Simulation summary

Calculations on interstitial C complexed with Au on a lattice site in diamond cubic silicon (charge 0, spin 3/2, about Cs symmetry, nucleus: Si with 4 Si at 2.32 to 2.36 Å, 3.39 Å from the atom with the most spin, mean of 2 alike) with HSE06 hybrid DFT (remark: a state with opposed spins is lower; the ground state is unsure) yield a net unpaired spin inside the atomic Voronoi polyhedron of 0.076 electrons, a N_s↑ − N_s↓ in the atom's PAW sphere of 0.005 electrons, an atomic p spin population ρ_p (PAW sphere) of 0.028 electrons and a d-projected spin magnetization within the atom's PAW sphere of 0.004 electrons. With HSE06 hybrid DFT, we obtain for a vacant O site complexed with a substitutional Y impurity at the Hf site in monoclinic hafnia (charge 0, spin 1/2, on the O site with 3 Hf at a mean 2.08 Å, about C1 symmetry, nucleus: Y with 6 O at 2.14 to 2.29 Å, part of the defect, 4.03 Å from the atom with the most spin) a net unpaired spin inside the atomic Voronoi polyhedron of 0.162 electrons, a N_s↑ − N_s↓ in the atom's PAW sphere of 0.009 electrons, an atomic p spin population ρ_p (PAW sphere) of 0.032 electrons, a d-projected spin magnetization within the atom's PAW sphere of 0.047 electrons and a N_f↑ − N_f↓ in the atom's PAW sphere of 0.004 electrons. With DD-PBE0 on HSE06 geometries, we obtain for interstitial O complexed with a substitutional O impurity at the C site in 4H-silicon carbide (No. 186) (4H polytype, charge +1, spin 1/2, on the hexagonal site of C, about Cs symmetry, nucleus: Si with 4 C at 1.86 to 1.89 Å, 2.97 Å from the atom with the most spin, mean of 2 alike) (remark: this charge is never the stable one) a net unpaired spin inside the atomic Voronoi polyhedron of 0.017 electrons. With r2SCAN on HSE06 geometries, we obtain for C on Si's site in beta-Si3N4 (P63/m) (charge +1, spin 1/2, about Cs symmetry, nucleus: Si with 4 N at 1.73 to 1.75 Å, 3.35 Å from the atom with the most spin, mean of 2 alike) a net unpaired spin inside the atomic Voronoi polyhedron of 0.001 electrons. Calculations on a vacant Si site complexed with a vacant O site in alpha-quartz silicon dioxide (charge +1, spin 1/2, about C1 symmetry, nucleus: Si with 4 O at 1.58 to 1.89 Å, 2.84 Å from the atom with the most spin) with DD-PBE0 on HSE06 geometries (remark: this charge is never the stable one) yield a net unpaired spin inside the atomic Voronoi polyhedron of -0.001 electrons.